At the r²SCAN-D4//ωB97X-D3(BJ) level, the gas-phase dissociative ionization e⁻ + TeCl(NHMe) → Te(NHMe) + Cl⁺ + 2 e⁻ (remark: not checked against measurements) shows a reaction threshold energy from thermochemistry at 0 K of 15.79 eV. According to CCSD(T)//ωB97X-D3(BJ), the gas-phase dissociative electron attachment e⁻ + AlHMeCl → AlMeCl⁻ + H (remark: not checked against measurements) has a reaction threshold energy from thermochemistry at 0 K of 2.01 eV. According to ωB97M-V//ωB97X-D3(BJ), the formation of the WH⁺/O⁻ ion pair in electron collisions with free W(O)H molecules (remark: not checked against measurements) has a reaction threshold energy from thermochemistry at 0 K of 13.55 eV. At the PBE0-D3(BJ)//ωB97X-D3(BJ) level, the gas-phase dissociative ionization e⁻ + BF3(OH2) → BF3⁺ + H2O + 2 e⁻ (remark: not checked against measurements) shows a reaction threshold energy from thermochemistry at 0 K of 15.38 eV. According to CCSD(T)//ωB97X-D3(BJ), the gas-phase dissociative electron attachment e⁻ + tBuNHNH2 → CH3C(CH2)(CH3)NHNH2⁻ + H (parent molecule: tert-butylhydrazine) (remark: not checked against measurements) has a reaction threshold energy from thermochemistry at 0 K of 3.66 eV. According to ωB97M-V//ωB97X-D3(BJ), the gas-phase dissociative electron attachment e⁻ + RuCp(SiH3)(CO)2 → RuCp(CO)2⁻ + SiH3 (remark: not checked against measurements) has a reaction threshold energy from thermochemistry at 0 K of 1.43 eV. At the B2GP-PLYP-D3(BJ)//ωB97X-D3(BJ) level, the gas-phase dissociative ionization e⁻ + Si(NEt2)(OMe)2 → Si(NEt2)(OMe)⁺ + OCH3 + 2 e⁻ (remark: not checked against measurements) shows a reaction threshold energy from thermochemistry at 0 K of 10.52 eV. At the r²SCAN-D4//ωB97X-D3(BJ) level, the gas-phase dissociative electron attachment e⁻ + RuH2Cl2 → RuH2Cl⁻ + Cl (remark: not checked against measurements) shows a reaction threshold energy from thermochemistry at 0 K of 1.78 eV. At the PBE0-D3(BJ)//ωB97X-D3(BJ) level, the gas-phase dissociative ionization e⁻ + Ti(CF3)(OMe)3 → Ti(OMe)3 + CF3⁺ + 2 e⁻ (remark: not checked against measurements) shows a reaction threshold energy from thermochemistry at 0 K of 11.55 eV. At the ωB97M-V//ωB97X-D3(BJ) level, the gas-phase dissociative ionization e⁻ + SiMe(OH) → Si(OH) + CH3⁺ + 2 e⁻ (remark: not checked against measurements) shows a reaction threshold energy from thermochemistry at 0 K of 12.97 eV. At the PBE0-D3(BJ)//ωB97X-D3(BJ) level, dissociative electron attachment to gas-phase CF3OCHF2 producing CF3O⁻ and CHF2 (parent molecule: difluoromethyl trifluoromethyl ether) (remark: not checked against measurements) shows a reaction threshold energy from thermochemistry at 0 K of -0.01 eV. At the CCSD(T)//ωB97X-D3(BJ) level, dissociative electron attachment to gas-phase HfCl2(NH3) producing HfCl2⁻ and NH3 (remark: not checked against measurements) shows a reaction threshold energy from thermochemistry at 0 K of -0.58 eV. At the r²SCAN-D4//ωB97X-D3(BJ) level, the gas-phase dissociative electron attachment e⁻ + C6F5 → C6F4⁻ (SMILES Fc1c#cc(F)c(F)c1F) + F (parent molecule: pentafluorophenyl radical) (remark: not checked against measurements) shows a reaction threshold energy from thermochemistry at 0 K of 1.86 eV. According to r²SCAN-D4//ωB97X-D3(BJ), the gas-phase dissociative ionization e⁻ + CH2NH2 → CH2=NH⁺ + H + 2 e⁻ (parent molecule: aminomethyl radical) (remark: not checked against measurements) has a reaction threshold energy from thermochemistry at 0 K of 11.41 eV. At the ωB97M-V//ωB97X-D3(BJ) level, the gas-phase ion-pair formation e⁻ + AlCl2(OMe) → AlCl(OMe)⁺ + Cl⁻ + e⁻ (remark: not checked against measurements) shows a reaction threshold energy from thermochemistry at 0 K of 8.73 eV. According to ωB97M-V//ωB97X-D3(BJ), dissociative electron attachment to gas-phase ZnCl(NC4H8) producing ZnCl⁻ and NC4H8 (ligand: pyrrolidino) (remark: not checked against measurements) has a reaction threshold energy from thermochemistry at 0 K of 0.63 eV. At the CCSD(T)//ωB97X-D3(BJ) level, the formation of the Hf(NH2)⁺/F⁻ ion pair in electron collisions with free HfF(NH2) molecules (remark: not checked against measurements; the spin-orbit correction may lower a closed shell slightly too much) shows a reaction threshold energy from thermochemistry at 0 K of 9.90 eV. At the r²SCAN-D4//ωB97X-D3(BJ) level, the formation of the SiF⁺/O⁻ ion pair in electron collisions with free SiOF molecules (remark: not checked against measurements) shows a reaction threshold energy from thermochemistry at 0 K of 11.97 eV. According to ωB97M-V//ωB97X-D3(BJ), the gas-phase dissociative electron attachment e⁻ + CF2BrI → CF2I + Br⁻ (remark: not checked against measurements) has a reaction threshold energy from thermochemistry at 0 K of -0.57 eV. At the PBE0-D3(BJ)//ωB97X-D3(BJ) level, the formation of the SnO⁺/H⁻ ion pair in electron collisions with free Sn(O)H molecules (remark: not checked against measurements) shows a reaction threshold energy from thermochemistry at 0 K of 9.72 eV. According to PBE0-D3(BJ)//ωB97X-D3(BJ), the gas-phase dissociative electron attachment e⁻ + InCpMe → InMe⁻ + Cp (remark: not checked against measurements) has a reaction threshold energy from thermochemistry at 0 K of 0.99 eV. At the CCSD(T)//ωB97X-D3(BJ) level, the gas-phase dissociative ionization e⁻ + CHFBr2 → CHFBr + Br⁺ + 2 e⁻ shows a reaction threshold energy from thermochemistry at 0 K of 14.42 eV. At the r²SCAN-D4//ωB97X-D3(BJ) level, the gas-phase dissociative electron attachment e⁻ + ZrCpH2 → ZrCpH + H⁻ (remark: not checked against measurements) shows a reaction threshold energy from thermochemistry at 0 K of 2.19 eV. According to ωB97M-V//ωB97X-D3(BJ), the gas-phase dissociative ionization e⁻ + Mg(iPr)Cl → Mg(iPr)⁺ + Cl + 2 e⁻ (remark: not checked against measurements) has a reaction threshold energy from thermochemistry at 0 K of 11.15 eV.